Computed values

We ran r²SCAN+rVV10 on a gain peak (mostly the C-C stretch of C bonded to three C and Ru) in the infrared difference spectrum (after less before, reacting groups only, field normal to the surface, 20 cm-1 line width) of the step Ru(dmbd)(CO)3 → Ru(dmbd)(CO)2* + CO* (dmbd = 2,3-dimethylbutadiene) on clean Mo(110) (1.1 nm² cell) (remark: such values missed their lab check in r2SCAN+rVV10; the product may have lower forms) and found that its harmonic vibrational frequency is 1420 cm-1.